Computed values

[GLLB-SC] WMoS2Se2 (P3m1), +1% uniaxial strain parallel to [11-20]: hole mass (harmonic mean over directions) = 0.760 m_e
[WC] cesium aluminum sulfide CsAlS2 (Fd-3m) (remark: doubtful): hole mass (harmonic mean over directions) = 0.913 m_e
[revPBE] zirconium molybdenum oxide ZrMoO5 (Pm), (010)-plane biaxial strain: +1%: hole mass (harmonic mean over directions) = 1.943 m_e, energy relative to the unstrained cell = 2.257 meV/atom, mean in-plane stress, positive in tension = 2.433 GPa
[PBEsol] indium gallium sulfide InGaS3 (C2/m) (remark: doubtful): hole mass (harmonic mean over directions) = 0.971 m_e
[PBE+D3(BJ)] BeCd4Zn3Te8 (Pm), -2% biaxial strain in the (100) plane: hole mass (harmonic mean over directions) = 0.281 m_e
[PBEsol] hafnium zirconium titanium oxide Hf2ZrTiO8 (C222), (001)-plane biaxial strain: +2.4% (remark: doubtful): hole mass (harmonic mean over directions) = 2.208 m_e
[SCAN] lead titanium tin oxide Pb2TiSnO6 (P4/mmm): hole mass (harmonic mean over directions) = 0.501 m_e
[PBE+rVV10L] ordered W0.5Mo0.5Se2 (P-6m2): hole mass (harmonic mean over directions) = 1.000 m_e
[r²SCAN] Te2Ta2S9 (Fdd2): hole mass (harmonic mean over directions) = 1.065 m_e
[PBE] ordered Sn0.25Si0.75O2 (C2/m): hole mass (harmonic mean over directions) = 1.341 m_e
[r²SCAN] Al2SeS, sheet, -1% biaxial strain in its plane: hole mass (harmonic mean over directions) = 2.547 m_e, energy relative to the unstrained cell = 2.101 meV/atom, mean in-plane stress, positive in tension = -1.149 N/m
[LDA] ordered MoS0.25Se1.75 (P3m1): hole mass (harmonic mean over directions) = 1.042 m_e
[LDA] barium mercury oxide BaHgO2 (R-3m): hole mass (harmonic mean over directions) = 1.164 m_e
[GFN1-xTB (tight binding)] zirconium disulphide (P2_1/c), uniaxial [001] strain of +1.5%, laterally clamped: hole mass (harmonic mean over directions) = 0.729 m_e, energy relative to the unstrained cell = 1.326 meV/atom, uniaxial stress, positive in tension = 1.359 GPa
[PBE+D3(BJ)] Mg3ZnO4 (Cmmm), -1.6% uniaxial strain along [010] (remark: doubtful): hole mass (harmonic mean over directions) = 1.318 m_e
[PBE+D3(BJ)] hafnium titanium sulfide Hf2TiS6 (P-3m1), (0001)-plane biaxial strain: +1.6% (remark: doubtful: the gap is so narrow that the bands may be inverted): hole mass (harmonic mean over directions) = 0.605 m_e
[PBE] HfTi3O8 (Cm), at 5 GPa: hole mass (harmonic mean over directions) = 1.379 m_e
[r²SCAN] yttrium scandium indium nitride Y6ScInN8 (C2/m), +1.5% uniaxial strain parallel to [100]: hole mass (harmonic mean over directions) = 0.557 m_e, energy relative to the unstrained cell = 2.933 meV/atom, uniaxial stress, positive in tension = 4.683 GPa
[PBE] zinc gallium aluminum oxide Zn2GaAl3O8 (Cm) (remark: doubtful): hole mass (harmonic mean over directions) = 1.769 m_e
[PW91] barium calcium titanium oxide BaCaTi2O6 (Pm), P = 4 GPa: hole mass (harmonic mean over directions) = 1.205 m_e
[MS2] Bi2SeTe2, sheet: hole mass (harmonic mean over directions) = 0.562 m_e
[SCAN] TiPt2S2Se4, atomically thin sheet, uniaxial ε = -2% along the shortest lattice translation: hole mass (harmonic mean over directions) = 0.297 m_e
[r²SCAN] Ge2Sn3SiN8 (Pm), (100)-plane biaxial strain: +1.5% (remark: doubtful): hole mass (harmonic mean over directions) = 2.165 m_e
[PBE] ScSbTe3 (Cc): hole mass (harmonic mean over directions) = 0.469 m_e